Calculated properties

Compound, Symmetry, Case, Method, Remark, Result
bixbyite In2O3, Ia-3, "Cu on In's site, charge 0, spin 1, on the In site with 6 O at a mean 2.18 Å, about S6 symmetry, nucleus: In with 6 O at 2.18 to 2.19 Å, 5.07 Å from the atom with the most spin, mean of 6 alike", DD-PBE0 on HSE06 geometries, -, ¹¹⁵In nuclear quadrupole coupling constant 154 MHz; N↑ − N↓ in the atom's Voronoi cell 0.000 electrons
indium gallium zinc oxide (InGaZnO4), P2/m, "Al_Ga-F_i pair, Ga and Zn ordered in rows, charge +2, spin 3/2, about C1 symmetry, nucleus: In with 6 O at 2.13 to 2.27 Å, 3.31 Å from the atom with the most spin", r²SCAN on HSE06 geometries, "the sign means little, as η is near 1", ¹¹⁵In nuclear quadrupole coupling constant -140 MHz